Crystal & Symmetry & Functional & Result \\
\hline
ordered K$_{0.5}$Na$_{0.5}$B$_{6}$H$_{6}$ & P1, #1 & r2SCAN & mean Bader basin volume (K) 22.4 Å³; mean Bader basin volume (Na) 10.0 Å³; mean Bader basin volume (B) 6.7 Å³; mean Bader basin volume (H) 11.7 Å³ \\
Li$_{2}$TlInCl$_{6}$ & R-3, #148 & r2SCAN+rVV10 & mean Bader basin volume (Li) 3.6 Å³; mean Bader basin volume (Tl) 33.2 Å³; mean Bader basin volume (In) 13.4 Å³; mean Bader basin volume (Cl) 30.9 Å³ \\
TaFe$_{2}$Pd$_{8}$ & C2/m, #12 & r2SCAN & mean Bader basin volume (Ta) 12.7 Å³; mean Bader basin volume (Fe) 10.9 Å³; mean Bader basin volume (Pd) 15.9 Å³ \\
Y$_{2}$IrGa & P2$_{1}$/m, #11 & r2SCAN & mean Bader basin volume (Y) 16.4 Å³; mean Bader basin volume (Ir) 32.1 Å³; mean Bader basin volume (Ga) 25.2 Å³ \\
CoFeO(BO$_{3}$) warwickite & Pnma, #62 & r2SCAN+U & mean Bader basin volume (Co) 9.1 Å³; mean Bader basin volume (Fe) 7.7 Å³; mean Bader basin volume (B) 1.6 Å³; mean Bader basin volume (O) 12.5 Å³ \\
Y$_{3}$Mn$_{2}$Ge$_{7}$ & Cmmm, #65 & r2SCAN & mean Bader basin volume (Y) 16.0 Å³; mean Bader basin volume (Mn) 13.6 Å³; mean Bader basin volume (Ge) 22.3 Å³ \\
Sc$_{12}$Os$_{3}$Br$_{16}$ & P-1, #2 & r2SCAN+rVV10 & mean Bader basin volume (Sc) 11.5 Å³; mean Bader basin volume (Os) 31.2 Å³; mean Bader basin volume (Br) 37.8 Å³ \\
PaHCl & R-3m & r2SCAN+rVV10 & mean Bader basin volume (Pa) 22.1 Å³; mean Bader basin volume (H) 6.1 Å³; mean Bader basin volume (Cl) 24.7 Å³ \\
Y4Ge3 & I-43d & r2SCAN & mean Bader basin volume (Y) 17.1 Å³; mean Bader basin volume (Ge) 34.9 Å³ \\
Cu$_{13}$P$_{2}$ & P-1, #2 & r2SCAN & mean Bader basin volume (Cu) 11.5 Å³; mean Bader basin volume (P) 14.2 Å³ \\
C$_{12}$H$_{12}$Br$_{2}$CuN$_{2}$O$_{3}$ & P-1, #2 & r2SCAN+rVV10 & mean Bader basin volume (N) 12.3 Å³; mean Bader basin volume (H) 5.3 Å³; mean Bader basin volume (Cu) 12.1 Å³; mean Bader basin volume (C) 9.2 Å³; mean Bader basin volume (O) 16.0 Å³; mean Bader basin volume (Br) 31.6 Å³ \\
LuCo4B4 & P42/nmc & r2SCAN & mean Bader basin volume (Lu) 12.0 Å³; mean Bader basin volume (Co) 10.1 Å³; mean Bader basin volume (B) 8.0 Å³ \\